{"compound": "HfPt₂S₆", "space_group": "R3̄", "system": "atomically thin sheet, 3 layers thick", "method": "r2SCAN+D3(BJ)-ATM", "computed min. direct gap [eV]": 1.661}
{"compound": "Ga₂InPSb₂ (0 1 0)", "space_group": "Cm", "system": "4.2 Å thick", "method": "HSE", "computed min. direct gap [eV]": 2.047}
{"compound": "HfO₆PbSr₂", "space_group": "P2₁/c", "method": "HSE", "computed min. direct gap [eV]": 4.327}
{"compound": "CdHg₂S₅Zn₂ (112̄0)", "space_group": "R3m", "system": "6.0 Å thick", "method": "HSE", "computed min. direct gap [eV]": 2.481}